{"formula": "Y₄FeNi₃", "sg": "I4/mmm, #139", "xc": "r²SCAN", "density of states within about 0.4 eV of the Fermi level [states/eV per atom]": 0.696}